With GGA-PBEsol, we obtain for Y3LuAl2O9 (space group P31m, #157) (remark: doubtful: the cell and its end members may not have kept one structure) an energy of mixing from YLuO3 and YAlO3 in the P3m1 structure of -66.10 meV/atom.